Calculated properties

Compound & System & Method & Result \\
\hline
gas-phase abstraction Ir(acac)(cod) + H → Ir(cyclo[CH2CH2CHCHCH2CHCHCH])(acac) + H2 & acac: acetylacetonate, cod: 1,5-cyclooctadiene & ωB97X-D3(BJ) & ΔS‡(298 K, 1 bar) relative to separated reactants on the doublet surface -90.8 J/(mol K); ZPE(TS) − ΣZPE(isolated reactants) for the doublet path -6.7 kJ mol⁻¹ \\
ligand-exchange pathway from Pt(CH$_{2}$CHCH$_{2}$)$_{2}$ + Zn(C$_{2}$H$_{5}$)$_{2}$ to Pt(CH$_{2}$CHCH$_{2}$)(C$_{2}$H$_{5}$) + Zn(CH$_{2}$CHCH$_{2}$)(C$_{2}$H$_{5}$) in the gas phase & - & ωB97X-D3(BJ) & activation entropy at 298 K and 1 bar relative to the separated reactants on the singlet surface -182.5 J/(mol K); zero-point vibrational energy contribution to the enthalpy of activation from separated reactants along the singlet path 1.2 kJ mol⁻¹ \\
bimolecular gas-phase abstraction step CH$_{3}$ + AlH(CH$_{3}$)$_{2}$ → CH$_{4}$ + Al(CH$_{3}$)$_{2}$ & - & ωB97X-D3(BJ) & ΔS‡(298 K, 1 bar) relative to separated reactants on the doublet surface -140.8 J/(mol K); ZPE(TS) − ΣZPE(isolated reactants) for the doublet path 13.7 kJ mol⁻¹ \\
the gas-phase reaction SiCl3(CH2CH2CH3) + Si(CH3)(OSiH3)3 → SiCl2(CH3)(CH2CH2CH3) + SiCl(OSiH3)3 & second reactant: a molecular model of a methyl; surface modeled: a low-k organosilicate & ωB97X-D3(BJ) & activation entropy at 298 K and 1 bar relative to the separated reactants on the singlet surface -230.2 J/(mol K); zero-point vibrational energy contribution to the enthalpy of activation from separated reactants along the singlet path 6.8 kJ mol⁻¹ \\